Simulation summary

calcium beryllium zinc phosphide (Ca2BeZn3P4) [C2/m], (22-1) slab by r²SCAN -> ionisation energy 4.01 eV
CuSbSe [Pmn2_1] by r²SCAN -> theoretical density 6.84 g/cm3, ΔE vs. competing phases 59 meV/atom, D(EF) 0.33 per eV per atom